Calculated properties

a-HfO2/a-InGa3Zn2O8 stack, In atom (bonded to 7 O at 2.14 to 2.50 Å; 3.0 Å from the defect's centre; 1.7 Å into the amorphous InGa3Zn2O8 from the interface) at a Ga vacancy with added 3 H (charge 0; 2.5 Å into the amorphous InGa3Zn2O8 from the interface) in a stack; r²SCAN ΔSCF on HSE06 geometries (remark: atoms' shifts narrowly missed their lab check; one small model of the interface); core-level In 3d binding-energy shift (relative to the mean line inside the amorphous InGa3Zn2O8 without the defect): 0.14 eV
InP, P-P pair (PIn–PIn), charge 0, C1 symmetry, local vibrational mode: the 4th highest of 15 found about its light atoms; r2SCAN (remark: further local modes may be missing); share of the mode's kinetic energy (on the defect's P with the longer distance to its nearest P): 0.45; share of the mode's kinetic energy (on a P 2.28 Å from the defect's P): 0.26; share of the mode's kinetic energy (on a P 2.29 Å from the defect's P): 0.19; share of the mode's kinetic energy (on a P 2.27 Å from the defect's P): 0.05; angle of the motion from a ⟨110⟩ direction (for the defect's P with the longer distance to its nearest P): 6 degrees
H interstitial close to the Ge(001)/Al2O3 interface, 0.7 Å into the amorphous Al2O3 from interface 1, the upper (001) face of Ge against Al2O3, bonded to 1 O at charge +1, bonded to 1 O at charge -1; HSE06 (remark: one site in one model; includes a wider rearrangement of the stack; the H stays a proton, with its electrons on the stack's own atoms; its depth differs with its charge; this method missed its lab check; includes rebonding); mass-weighted displacement ΔQ between the charge states (+1/-1): 14.4 amu^½ Å
β-Si3N4(0001) surface with 6.0 NH2/nm² and 6.0 NH/nm², reaction N-SiBr3* + NH3 → N-SiBr2(NH2)* + HBr (co-reactant's ligand exchange; following N-H* + SiBr4 → N-SiBr3* + HBr; the grafted Si is bonded to one NH of the surface), in-plane supercell area of 1.50 nm²; HSE06-D3(BJ)//r²SCAN+rVV10; theoretical gap of the thin slab with its surface states (before the step): 4.00 eV; highest occupied level of the slab (before the step, relative to vacuum): -5.50 eV; lowest unoccupied level of the slab (before the step, relative to vacuum): -1.50 eV; theoretical gap of the thin slab with its surface states (after the step, with any gaseous product gone): 4.40 eV; highest occupied level of the slab (after the step, with any gaseous product gone, relative to vacuum): -5.47 eV; lowest unoccupied level of the slab (after the step, with any gaseous product gone, relative to vacuum): -1.07 eV
HfO2 (Pca21), Co dopant on a Hf site (CoHf), best-case growth conditions for incorporation, μ_Co = -1.77 eV and μ_Hf = -9.15 eV with the elemental standard states as zero; r²SCAN with HSE06 band edges (remark: not checked against measurements); formation energy with Fermi level at valence band top (charge -4): 17.27 eV; formation energy with Fermi level in mid gap: 0.33 eV
indium at the coincidence-lattice interface between the (110) face of Mo and the (0001) face of Ru, one solute atom per 1.05 nm², with Ru strained 3% and 0.9% to fit a 15:16 surface-cell match at 24.7° rotation; r2SCAN (remark: not checked against measurements; an idealized interface, with no sites tried inside the Ru); free-surface segregation energy from a substitutional site in bulk Mo (negative if bound) (solute on the Ru fracture surface): -1.83 eV
ordered Hf0.5Zr0.5O2 (Pc), Sb dopant on a Hf site (SbHf), total magnetization (μB): 1 for q = 0, 0 for q = -1; DD-r²SCAN (remark: one charge is never the lowest (negative U); the host also self-traps holes; such values missed their lab check); vertical emission energy if radiative (hole capture at charge -1): 2.14 eV; vertical photoionization energy (hole release from charge 0): 4.60 eV
polar orthorhombic (Pca21) ZrO2 with La on 6.25% of the cation sites, Sc on 6.25% of the cation sites and compensating vacancies on 3.12% of the O sites, stress-free, one quasi-random Zr28La2Sc2O62 cell; r²SCAN+rVV10 (remark: a more distorted form of the stress-free polar phase is lower); effective coordination number of La: 6.8; mean bond length of La: 2.407 Å; effective coordination number of Zr: 6.5; mean bond length of Zr: 2.141 Å; effective coordination number of Sc: 6.1; mean bond length of Sc: 2.129 Å
HO2⁻-mediated oxidation of the Si-C linkage of Si(OSiH3)(OH)2-CH3 (cluster model of low-k OSG) in water, extra explicit H2O: 3, etchant: 1 mol/L, reaction type: multistep oxidation; r²SCAN-D4/SMD//B3LYP-D4 (remark: this method missed its lab check); Gibbs energy barrier at 25 °C (largest rise from the reactants or any minimum reached first): 77.5 kJ/mol; log10 of the Eyring rate per bond in s⁻¹ (25 °C, 1 mol/L of etchant): -0.8
indium zinc oxide (amorphous, 1 In per 2 Zn), O atom (bonded to 2 In and 2 Zn at 1.98 to 2.22 Å), quenched structure 6, no defects; LAK on r²SCAN geometries (remark: such values missed their lab check; a learned potential made the glass; the sign means little, as η is near 1); quadrupole coupling C_Q of ¹⁷O: -2.31 MHz
reaction RhCp(CO)2* → RhCp(CO)* + CO* on Rh(211) precovered with 11.2 H per nm², in-plane cell area 1.78 nm²; harmonic transition-state theory on rev-vdW-DF2 (remark: this method missed its lab check on clean surfaces' barriers; may be too fast, as any rise to the separated fragments isn't counted); log10 of the reaction probability per collision from the gas (300 °C, if the layer doesn't block it): 0.0
abstraction saddle point of the gas-phase reaction ZrCl4 + GeH3 → ZrCl3 + GeH3Cl, doublet reaction channel; ωB97X-D3(BJ); magnitude of the imaginary frequency: 90 cm-1; Zr-Ge distance (additional bond between the two reactants): 3.05 Å; Zr-Ge Mayer bond order (additional bond between the two reactants): 0.33; total Hirshfeld charge on the first reactant's atoms: -0.27 e; net spin population on the first reactant's atoms: 0.83